Computed values

r2SCAN run on amorphous InGaZnO₄ (a-InGaZnO₄), Ga atom (bonded to 4 O; to 5 O without the defect; 2.29 Å from the defect) at an O vacancy (charge +2; the missing O was bonded to 1 In, 1 Ga and 1 Zn; nearest metals Zn at 2.0 Å, Ga at 2.3 Å, In at 2.5 Å, Ga at 3.1 Å and Ga at 3.3 Å) (remark: such values missed their lab check; a learned potential made the glass) finished: gallium-71 quadrupolar coupling C_Q = 11.0 MHz, electric-field-gradient (EFG) asymmetry η = 0.45
HSE06 on r2SCAN geometries run on a-InGaZnO (In:Ga:Zn = 1:2:1), Ga atom (bonded to 5 O; 3.56 Å from the defect) at interstitial H (charge -1; as H on metal; nearest metals Zn at 1.8 Å, In at 1.9 Å, Zn at 2.8 Å, Ga at 3.0 Å and Zn at 3.2 Å) (remark: such values missed their lab check; a learned potential made the glass; usually not the lowest form at this charge; includes a lasting rearrangement of the glass) finished: gallium-71 quadrupolar coupling C_Q = 14.1 MHz
r2SCAN run on indium gallium oxide (amorphous, 1 In per 1 Ga), Ga atom (bonded to 4 O; 3.72 Å from the defect) at an O vacancy (charge +2; the missing O was bonded to 2 In and 1 Ga; nearest metals In at 2.2 Å, In at 2.4 Å, Ga at 2.8 Å, Ga at 3.1 Å and Ga at 3.4 Å) (remark: such values missed their lab check; a learned potential made the glass; includes a lasting rearrangement of the glass) finished: gallium-71 quadrupolar coupling C_Q = 18.9 MHz, electric-field-gradient (EFG) asymmetry η = 0.85
HSE06 on r2SCAN geometries run on a-InGaZnO (In:Ga:Zn = 1:1:2), Ga atom (bonded to 4 O at 1.82 to 1.87 Å) (the lower in coupling of 2 such), quenched, defect-free, sample ID 6 (remark: such values missed their lab check; a learned potential made the glass) finished: gallium-71 quadrupolar coupling C_Q = -6.5 MHz
r2SCAN run on gallium zinc oxide (amorphous, 2 Ga per 1 Zn), Ga atom (bonded to 4 O; 3.91 Å from the defect) at interstitial H (charge -1; as H on metal; nearest metals Ga at 1.6 Å, Ga at 2.1 Å, Ga at 2.9 Å, Zn at 3.1 Å and Zn at 3.2 Å) (remark: such values missed their lab check; a learned potential made the glass; usually not the lowest form at this charge; includes a lasting rearrangement of the glass; the sign means little, as η is near 1) finished: gallium-71 quadrupolar coupling C_Q = 9.2 MHz, electric-field-gradient (EFG) asymmetry η = 0.95
LAK on r2SCAN geometries run on amorphous Ga-Zn oxide (Ga:Zn = 5:1), Ga atom (bonded to 4 O; 3.52 Å from the defect) at an O vacancy holding one H (charge -1; as H on metal; the missing O was bonded to 3 Ga; nearest metals Ga at 1.3 Å, Ga at 2.0 Å, Ga at 2.4 Å, Ga at 3.0 Å and Ga at 3.5 Å) (remark: such values missed their lab check; a learned potential made the glass; metals trap two of the electrons, and in HSE06 such forms are almost never as stable as charge +1) finished: gallium-71 quadrupolar coupling C_Q = -15.6 MHz
HSE06 on r2SCAN geometries run on amorphous Ga₂O₃ (a-Ga₂O₃), Ga atom (bonded to 5 O at 1.87 to 1.98 Å) (the lower in coupling of 2 such), quenched, defect-free, sample ID 4 (remark: such values missed their lab check; a learned potential made the glass; the sign means little, as η is near 1) finished: gallium-71 quadrupolar coupling C_Q = -10.2 MHz
HSE06 on r2SCAN geometries run on amorphous Ga-Zn oxide (Ga:Zn = 1:1), Ga atom (bonded to 4 O; 3.36 Å from the defect) at an O vacancy holding one H (charge +1; as H on metal; the missing O was bonded to 1 Ga and 3 Zn; nearest metals Zn at 1.7 Å, Zn at 1.8 Å, Zn at 2.6 Å, Ga at 3.2 Å and Ga at 3.2 Å) (remark: such values missed their lab check; a learned potential made the glass; includes a lasting rearrangement of the glass; the sign means little, as η is near 1) finished: gallium-71 quadrupolar coupling C_Q = -28.6 MHz
HSE06 on r2SCAN geometries run on a-InGaZnO (In:Ga:Zn = 2:1:1), Ga atom (bonded to 4 O at 1.81 to 1.91 Å), quenched, defect-free, sample ID 2 (remark: such values missed their lab check; a learned potential made the glass) finished: gallium-71 quadrupolar coupling C_Q = -23.6 MHz
HSE06 on r2SCAN geometries run on a-InGaZnO (In:Ga:Zn = 2:2:1), Ga atom (bonded to 4 O; 3.80 Å from the defect) at interstitial H (charge +1; as a hydroxyl; nearest metals In at 2.6 Å, In at 2.8 Å, In at 2.9 Å, In at 3.0 Å and Ga at 3.1 Å) (remark: such values missed their lab check; a learned potential made the glass) finished: gallium-71 quadrupolar coupling C_Q = 19.8 MHz
r2SCAN run on a-InGaZnO (In:Ga:Zn = 2:3:1), Ga atom (bonded to 5 O; 3.52 Å from the defect) at interstitial H (charge +1; as a hydroxyl; nearest metals Ga at 2.4 Å, In at 2.4 Å, Zn at 2.5 Å, Ga at 2.6 Å and Ga at 2.9 Å) (remark: such values missed their lab check; a learned potential made the glass; the sign means little, as η is near 1) finished: gallium-71 quadrupolar coupling C_Q = -8.4 MHz, electric-field-gradient (EFG) asymmetry η = 0.94
r2SCAN run on a-InGaZnO (In:Ga:Zn = 1:3:2), Ga atom (bonded to 5 O; 3.66 Å from the defect) at an O vacancy holding one H (charge -1; as H on metal; the missing O was bonded to 3 Ga and 1 Zn; nearest metals Ga at 2.0 Å, Ga at 2.2 Å, Ga at 2.4 Å, Zn at 2.4 Å and Ga at 3.0 Å) (remark: such values missed their lab check; a learned potential made the glass; it may ionize in a larger cell; metals trap two of the electrons, and in HSE06 such forms are almost never as stable as charge +1; includes a lasting rearrangement of the glass) finished: gallium-71 quadrupolar coupling C_Q = -10.1 MHz, electric-field-gradient (EFG) asymmetry η = 0.43
LAK on r2SCAN geometries run on a-InGaZnO (In:Ga:Zn = 2:1:2), Ga atom (bonded to 4 O; 3.50 Å from the defect) at an O vacancy (charge 0; the missing O was bonded to 2 In and 2 Zn; nearest metals Zn at 1.8 Å, In at 1.9 Å, Zn at 2.2 Å, In at 2.5 Å and In at 2.9 Å) (remark: such values missed their lab check; a learned potential made the glass; it may ionize in a larger cell) finished: gallium-71 quadrupolar coupling C_Q = 19.1 MHz
HSE06 on r2SCAN geometries run on a-InGaZnO (In:Ga:Zn = 4:2:3), Ga atom (bonded to 4 O; 3.08 Å from the defect) at interstitial H (charge +1; as a hydroxyl; nearest metals Zn at 2.3 Å, Zn at 2.4 Å, In at 2.7 Å, In at 2.8 Å and Ga at 2.9 Å) (remark: such values missed their lab check; a learned potential made the glass; the structure isn't a minimum in HSE06; includes a lasting rearrangement of the glass; the sign means little, as η is near 1) finished: gallium-71 quadrupolar coupling C_Q = -20.7 MHz
HSE06 on r2SCAN geometries run on gallium zinc oxide (amorphous, 1 Ga per 5 Zn), Ga atom (bonded to 4 O at 1.83 to 1.90 Å) (the lower in coupling of 2 such), quenched, defect-free, sample ID 2 (remark: such values missed their lab check; a learned potential made the glass; the sign means little, as η is near 1) finished: gallium-71 quadrupolar coupling C_Q = -11.4 MHz
r2SCAN run on a-InGaZnO (In:Ga:Zn = 4:1:1), Ga atom (bonded to 4 O; 3.38 Å from the defect) at interstitial H (charge -1; as H on metal; nearest metals In at 1.7 Å, In at 2.1 Å, In at 3.1 Å, Ga at 3.2 Å and Ga at 3.4 Å) (remark: such values missed their lab check; a learned potential made the glass; usually not the lowest form at this charge) finished: gallium-71 quadrupolar coupling C_Q = 14.9 MHz, electric-field-gradient (EFG) asymmetry η = 0.44
LAK on r2SCAN geometries run on indium gallium oxide (amorphous, 1 In per 2 Ga), Ga atom (neighbours O at 1.87, 1.97, 2.03 and 2.10 Å; H at 1.55 Å; nearest metal Ga at 2.78 Å; 1.55 Å from the defect) at interstitial H (charge -1; as H on metal; nearest metals Ga at 1.5 Å, Ga at 2.2 Å, Ga at 2.8 Å, Ga at 3.1 Å and Ga at 3.7 Å) (remark: such values missed their lab check; a learned potential made the glass; usually not the lowest form at this charge; includes a lasting rearrangement of the glass) finished: gallium-71 quadrupolar coupling C_Q = -29.6 MHz, electric-field-gradient (EFG) asymmetry η = 0.23
HSE06 on r2SCAN geometries run on a-InGaZnO (In:Ga:Zn = 5:1:6), Ga atom (bonded to 4 O; 2.68 Å from the defect) at interstitial H (charge -1; as a hydroxyl; nearest metals Zn at 2.4 Å, Zn at 2.5 Å, Zn at 2.5 Å, Ga at 2.7 Å and In at 2.8 Å) (remark: such values missed their lab check; a learned potential made the glass; it may ionize in a larger cell; metals trap two of the electrons, and in HSE06 such forms are almost never as stable as charge +1; includes a lasting rearrangement of the glass) finished: gallium-71 quadrupolar coupling C_Q = 19.5 MHz
r2SCAN run on a-InGaZnO (In:Ga:Zn = 1:3:6), Ga atom (bonded to 4 O; 3.02 Å from the defect) at an O vacancy (charge +2; the missing O was bonded to 1 In and 3 Zn; nearest metals Zn at 2.2 Å, In at 2.4 Å, Zn at 2.8 Å, Ga at 3.0 Å and Zn at 3.0 Å) (remark: such values missed their lab check; a learned potential made the glass; the sign means little, as η is near 1) finished: gallium-71 quadrupolar coupling C_Q = -9.1 MHz, electric-field-gradient (EFG) asymmetry η = 0.92